Calculated properties

[r2SCAN+rVV10] Fr2PaAt6 (Fm-3m): 6d-projected electron count per Pa site in the occupied bands = 2.4, Pa 6d-band center vs. VBM (occupied states) = -3.72 eV, 5f-projected electron count per Pa site in the occupied bands = 1.9, Pa 5f-band center vs. VBM (occupied states) = -0.77 eV, 6p-projected electron count per At site in the occupied bands = 5.3, At 6p-band center vs. VBM (occupied states) = -2.40 eV
[r²SCAN] ScCo2Al (P4/mmm): 3d-projected electron count per Sc site in the occupied bands = 2.1, band center ε_3d − E_F of occupied Sc states = -2.12 eV, 3d-projected electron count per Co site in the occupied bands = 8.0, band center ε_3d − E_F of occupied Co states = -1.68 eV, 3p-projected electron count per Al site in the occupied bands = 2.5, band center ε_3p − E_F of occupied Al states = -3.14 eV
[r²SCAN] TaPt5 (Cmmm): 5d-projected electron count per Ta site in the occupied bands = 3.7, band center ε_5d − E_F of occupied Ta states = -4.20 eV, 5d-projected electron count per Pt site in the occupied bands = 8.9, band center ε_5d − E_F of occupied Pt states = -3.77 eV
[r2SCAN+rVV10] CsRb2SbI6 (R3): 5p-projected electron count per Sb site in the occupied bands = 2.4, 5p-projected electron count per I site in the occupied bands = 5.5, I 5p-band center vs. VBM (occupied states) = -1.10 eV
[r²SCAN] Rb5ErHfMo6O24 (R-3c): 4p-projected electron count per Rb site in the occupied bands = 6.0, Rb 4p-band center vs. VBM (occupied states) = -8.04 eV, 5d-projected electron count per Er site in the occupied bands = 1.1, Er 5d-band center vs. VBM (occupied states) = -2.57 eV, 5d-projected electron count per Hf site in the occupied bands = 1.7, Hf 5d-band center vs. VBM (occupied states) = -3.14 eV
[r²SCAN] Nb5Ru6Sb (Immm): 5p-projected electron count per Sb site in the occupied bands = 3.2, band center ε_5p − E_F of occupied Sb states = -5.14 eV
[r²SCAN] ZrFeC (P-62m): 4d-projected electron count per Zr site in the occupied bands = 3.0, band center ε_4d − E_F of occupied Zr states = -3.14 eV, 3d-projected electron count per Fe site in the occupied bands = 6.8, band center ε_3d − E_F of occupied Fe states = -2.20 eV, 2p-projected electron count per C site in the occupied bands = 3.4, band center ε_2p − E_F of occupied C states = -3.89 eV
[r²SCAN] YGa2Sn (P4/mmm): 5s-projected electron count per Sn site in the occupied bands = 1.3, band center ε_5s − E_F of occupied Sn states = -7.45 eV, 5p-projected electron count per Sn site in the occupied bands = 2.5, band center ε_5p − E_F of occupied Sn states = -3.31 eV
[r2SCAN+U] Ac2MnSnO6 (C2/m): 3d-projected electron count per Mn site in the occupied bands = 5.2, Mn 3d-band center vs. VBM (occupied states) = -2.61 eV, 6d-projected electron count per Ac site in the occupied bands = 1.1, Ac 6d-band center vs. VBM (occupied states) = -4.06 eV, 5f-projected electron count per Ac site in the occupied bands = 0.4, Ac 5f-band center vs. VBM (occupied states) = -3.75 eV
[r2SCAN+rVV10] C10H8CdN2O4S (P-421m): 2p-projected electron count per N site in the occupied bands = 3.6, N 2p-band center vs. VBM (occupied states) = -4.58 eV, 1s-projected electron count per H site in the occupied bands = 0.7, H 1s-band center vs. VBM (occupied states) = -6.33 eV, 4d-projected electron count per Cd site in the occupied bands = 10, Cd 4d-band center vs. VBM (occupied states) = -6.07 eV
[r²SCAN] Ti3NbIn2 (Cmmm): 5p-projected electron count per In site in the occupied bands = 2.5, band center ε_5p − E_F of occupied In states = -2.67 eV
[r2SCAN+rVV10] C11H14BCoF4 (Cc): 1s-projected electron count per H site in the occupied bands = 0.7, H 1s-band center vs. VBM (occupied states) = -5.73 eV, 2p-projected electron count per F site in the occupied bands = 5.6, F 2p-band center vs. VBM (occupied states) = -4.20 eV
[r²SCAN] ErMoB3 (P21/m): 5d-projected electron count per Er site in the occupied bands = 2.1, band center ε_5d − E_F of occupied Er states = -3.10 eV, 4d-projected electron count per Mo site in the occupied bands = 5.1, band center ε_4d − E_F of occupied Mo states = -3.36 eV, 2p-projected electron count per B site in the occupied bands = 2.4, band center ε_2p − E_F of occupied B states = -4.74 eV
[r²SCAN] LuSF (R-3m): 2p-projected electron count per F site in the occupied bands = 5.6, F 2p-band center vs. VBM (occupied states) = -5.26 eV
[r2SCAN+rVV10] C14H14Cu2I2N4 (C2/c): 3d-projected electron count per Cu site in the occupied bands = 9.7, Cu 3d-band center vs. VBM (occupied states) = -1.12 eV, 2p-projected electron count per C site in the occupied bands = 2.6, C 2p-band center vs. VBM (occupied states) = -6.35 eV, 2p-projected electron count per N site in the occupied bands = 3.3, N 2p-band center vs. VBM (occupied states) = -5.60 eV
[r2SCAN+rVV10] CaSb6S8I4 (P-1): 5s-projected electron count per Sb site in the occupied bands = 1.9, Sb 5s-band center vs. VBM (occupied states) = -8.03 eV, 5p-projected electron count per Sb site in the occupied bands = 2.4, 3p-projected electron count per S site in the occupied bands = 4.6, S 3p-band center vs. VBM (occupied states) = -2.53 eV, 5p-projected electron count per I site in the occupied bands = 5.3